First-principles data

Q: What does r²SCAN give for the (001) facet of Pt20Co4SiP3 (P4/mmm) (slab: large)?
A: The adsorption energy of H2O by r2SCAN is -0.46 eV.

Task: estimate the r²SCAN result for ScAgYNaO4 (P2_1/m).
Answer: volume 13.9 Å³/atom

Task: estimate the r2SCAN+rVV10 result for the (0001) surface of PtGe2Te2I2Cl2 (P-3m1).
Answer: surface energy 0.12 J/m2

Q: What does r2SCAN+U give for AcFeO3 (actinium iron oxide) (R-3c)?
A: The net magnetic moment is 0.00 μB/atom.

Task: estimate the r²SCAN result for Ge5Se4S (C2/m).
Answer: shear modulus 49 GPa and Young's modulus 117 GPa

Q: What does r²SCAN give for Si(CN2)2 (silicon dicarbodiimide) (I4_122)?
A: The formation energy is -0.16 eV/atom.

Task: estimate the r²SCAN result for the (110) facet of intermetallic Ni5Ir2Zn (P4/mmm).
Answer: surface energy 2.40 J/m2

Task: estimate the PBEsol result for Ti6InGa (P-6m2).
Answer: net magnetic moment 0.00 μB/atom